compound & functional & remark & result \\
\hline
isolated Mo adatom on Mo(110) with 0.25 ML of Ge substituted into the surface layer & DFT (PBEsol) & not checked against measurements; the added element's arrangement is assumed & hopping diffusion barrier in the easiest direction 0.896 eV; barrier for exchange with a surface atom 0.530 eV \\
single Co adatom on the Ru_0.75In_0.25 top layer of Ru(0001) & RPBE & not checked against measurements; the added element's arrangement is assumed & hopping diffusion barrier in the easiest direction 0.959 eV; barrier for exchange with a surface atom 1.460 eV \\
a single Ir adatom on W(211) & r²SCAN+rVV10 & this method missed its lab check on barriers; the program warned about an electronic state; the slab's magnetism may be an artefact & hopping diffusion barrier in the easiest direction 0.712 eV; hopping diffusion barrier in the second easiest direction 1.525 eV; barrier for exchange with a surface atom 1.855 eV \\
a single Mo adatom on Co(0001) with Mn in a quarter of its top layer & RPBE & not checked against measurements; the added element's arrangement is assumed & hopping diffusion barrier in the easiest direction 0.546 eV \\
single Mo adatom on the Cu_0.75Ru_0.25 top layer of Cu(111) & RPBE & not checked against measurements; the adatom is metastable, as it's lower once it enters or rearranges the surface; it may sink or react before it hops; the slab's magnetism may be an artefact; the added element's arrangement is assumed & hopping diffusion barrier in the easiest direction 0.975 eV; barrier for exchange with a surface atom 0.956 eV \\
a single O adatom on monolayer WSe2 & DFT (PBEsol) & the same calculation in r2SCAN+rVV10 missed its lab check on barriers; the saddle lies beneath the surface & hopping diffusion barrier in the easiest direction 2.153 eV \\
isolated Ir adatom on Ir(111) with 0.25 ML of Cr substituted into the surface layer & DFT (PBEsol) & not checked against measurements; the added element's arrangement is assumed & hopping diffusion barrier in the easiest direction 0.816 eV \\
isolated Ir adatom on clean β-Si$_3$N$_4$(0001) & HSE06//r²SCAN+rVV10 & the same calculation in r2SCAN+rVV10 missed its lab check on barriers; the surface is metastable, as it has a lower form & hopping diffusion barrier in the easiest direction 2.516 eV \\
single Cu adatom on 3% biaxially tensile-strained Rh(111) & r²SCAN+rVV10 & not checked against measurements; the slab's magnetism may be an artefact & hopping diffusion barrier in the easiest direction 0.123 eV \\
a single N adatom on monolayer MoS2 & DFT (PBEsol) & the same calculation in r2SCAN+rVV10 missed its lab check on barriers; the adatom is metastable, as it's lower once it enters or rearranges the surface & hopping diffusion barrier in the easiest direction 0.823 eV \\
a single Mo adatom on Ti(0001) under 1.5% of biaxial compression & RPBE & not checked against measurements; functionals disagree on its spin & hopping diffusion barrier in the easiest direction 0.134 eV \\
isolated Ru atom on pristine W$_2$N(001) (tetragonal, prototype β-Mo$_2$N) & r²SCAN+rVV10 & this method missed its lab check on barriers; the adatom is metastable, as it's lower once it enters or rearranges the surface; it may sink or react before it hops; the slab's magnetism may be an artefact; the surface is metastable, as it has a lower form & hopping diffusion barrier in the easiest direction 1.074 eV \\
single Mo adatom on monolayer h-BN & r²SCAN+rVV10 & this method missed its lab check on barriers & hopping diffusion barrier in the easiest direction 0.002 eV \\
a single Mo adatom on Ta(110) with W in a quarter of its top layer & RPBE & not checked against measurements; the added element's arrangement is assumed & hopping diffusion barrier in the easiest direction 1.168 eV \\
one adsorbed Bi atom on an Ag(111) substrate & r²SCAN+rVV10 & this method missed its lab check on barriers & hopping diffusion barrier in the easiest direction 0.056 eV \\
single molybdenum adatom on a bare TiC(100) surface & RPBE & the same calculation in r2SCAN+rVV10 missed its lab check on barriers & hopping diffusion barrier in the easiest direction 1.069 eV \\